Simulation summary

formula & symmetry & system & functional & remark & defect formation enthalpy ΔH$_{f}$ [eV] \\
\hline
trigonal Sn$_{5}$S$_{6}$Se$_{4}$ & P$\bar{3}$m1, No. 164 & neutral S self-interstitial (S$_{\mathrm{i}}$), 45-atom cell, chemical potentials of the pure elements & HSE06+D3(BJ) & doubtful: it includes the strain energy of another functional's geometry & 0.7 \\
trigonal ScAl$_{5}$N$_{6}$ & P3m1, No. 156 & neutral N vacancy (VN) (site 2 of 6), 48-atom cell, chemical potentials of the pure elements & DFT-HSE06 & - & 4.2 \\
trigonal SnSi$_{11}$ & P31m, No. 157 & neutral interstitial Cu atom (Cu$_{\mathrm{i}}$), supercell of 36 atoms, under tin-rich conditions & DFT-HSE06 & doubtful: it includes the strain energy of another functional's geometry & 1.6 \\
monoclinic Zr$_{3}$TiMoC$_{5}$ & Cm, No. 8 & neutral interstitial B atom (B$_{\mathrm{i}}$), 30-atom cell, chemical potentials of the pure elements & rev-vdW-DF2 & doubtful: it includes the strain energy of another functional's geometry & 1.2 \\
orthorhombic Sn$_{4}$As$_{3}$S & Cmmm, No. 65 & neutral Sn antisite on the As site (SnAs) (site 1 of 2), 32-atom cell, chemical potentials of the pure elements & SevenNet-l3i5 (machine-learned potential) & - & 0.4 \\
Pb4CdSTe4 & C2/m & neutral Te vacancy (next to 3 Cd and 3 Pb), 30-atom cell, from the pure elements & AM05 & doubtful: it includes the strain energy of another functional's geometry & 1.9 \\
orthorhombic Hf$_{2}$TiNbSi$_{8}$ & C222, No. 21 & neutral Si vacancy (VSi) (next to 2 Hf, 9 Si and 3 Ti), 36-atom cell, chemical potentials of the pure elements & rev-vdW-DF2 & doubtful: it includes the strain energy of another functional's geometry & 2.1 \\
trigonal La$_{3}$Y$_{2}$LuO$_{9}$ & P3m1, No. 156 & neutral O vacancy (VO) (next to 6 La), 45-atom cell, chemical potentials of the pure elements & DFT-r2SCAN & - & 6.8 \\
trigonal VSiC$_{2}$ & P3m1, No. 156 & neutral C vacancy (Vac$_{\mathrm{C}}$) (site 4 of 6), 48-atom cell, chemical potentials of the pure elements & DFT (LDA) & doubtful: it includes the strain energy of another functional's geometry & 2.5 \\
La2Zn5Al3 & P-4m2 & neutral La vacancy, 40-atom cell, from the pure elements & MACE-MPA-0 (machine-learned potential) & - & 3.7 \\
triclinic Cd$_{4}$Hg$_{3}$Se$_{2}$Te$_{5}$ & P1, No. 1 & neutral Cd vacancy (VCd) (site 4 of 4), 28-atom cell, chemical potentials of the pure elements & DFT-HSE06 & doubtful: it includes the strain energy of another functional's geometry & 3.2 \\
tetragonal WMo$_{5}$Al$_{2}$ & P$\bar{4}$m2, No. 115 & neutral W vacancy (VW), 32-atom cell, chemical potentials of the pure elements & DFT-HSE06 & doubtful: it includes the strain energy of another functional's geometry & 3.8 \\